cubic Fe2InGe [Fm-3m] / DFT-r2SCAN (remark: not the ground state) / magnetization M 1.1 μ_B/atom
Rb4PdPtSe4 [C2/m] / DFT-r2SCAN / cell volume per atom 30 Å3/atom
cubic HfRuFeGe [F-43m] / DFT-r2SCAN / cell volume per atom 14 Å3/atom
MgCdTe2 [P-4m2], +3% biaxial strain in the (001) plane / DFT-HSE06 / computed electronic band gap 2.1 eV